DFT results

When interstitial O near the interface of SiO2 on Si0.75Ge0.25(001) strained to Si (1.7 Å into the Si0.75Ge0.25 from interface 1, bonded to 3 Si at charge +2, bonded to 2 Si at charge 0) is calculated with HISS (remark: one site in one model; one charge is only metastable; its rebonding leaves an atom further out short of a bond; the same calculation in HSE06 missed its lab check), the (+1/0) charge transition level above the VBM of Si0.75Ge0.25 is -1.23 eV.